At the r²SCAN level, SrMgIn11 (space group C2/m) shows a permittivity at 633 nm (ε1) of -34 and a permittivity at 633 nm (ε2) of 24.